{"formula": "Ag2YBiS4", "sg": "P3m1, trigonal", "xc": "DFT (PBE)", "mean electron mass [m_e]": 0.22}
{"formula": "HgSn(BO3)2", "sg": "R-3, rhombohedral", "xc": "r2SCAN meta-GGA", "mean electron mass [m_e]": 0.45}
{"formula": "BaPb2S3", "sg": "P-3m1, trigonal", "xc": "r²SCAN+rVV10", "mean electron mass [m_e]": 0.30}
{"formula": "SrS2 (strontium disulfide)", "sg": "I4/mcm, tetragonal", "xc": "r2SCAN meta-GGA", "mean electron mass [m_e]": 0.59}